Computed values

Bi10Sn2Se9O12 in Cm, no. 8, two widely spaced dopants / DFT-r2SCAN / closest separation of the Sn atom pair: 5.180 angstrom